scandium aluminum nitride (Sc3AlN4) (space group No. 166), -1% uniaxial deformation along [11-20] | PET-OMAD-S (machine-learned potential) | average volume per atom 10.4 Å³ per atom
intermetallic La2Al3Pb (space group No. 25) | PBE | formation energy -0.44 eV/atom
In3AlNAs3 (space group No. 156) | PBE+D3 | average volume per atom 24.0 Å³ per atom
intermetallic Fe2Co (space group No. 155), -2.25% (0001) biaxial strain | PBE | average DOS within approximately ±0.2 eV of the Fermi level 1.352 states/eV per atom
magnesium cadmium sulfide (MgCd2S3) (space group No. 186), at 4.5 gigapascals | SevenNet-l3i5 (machine-learned potential) | average volume per atom 23.4 Å³ per atom
In3GaAlSb5 (space group Cm) | PBE | average volume per atom 33.8 Å³ per atom
Zn2SSe (space group P3m1), +2% biaxial strain in the (0001) plane, other dimensions held | PBE | theoretical minimum vertical band gap 1.213 eV
vanadium aluminum oxide (V2Al4O9) (space group No. 55) | PBE+U | theoretical band gap on the k-point mesh, which may exceed the true gap (0 if below 0.1 eV) 2.06 eV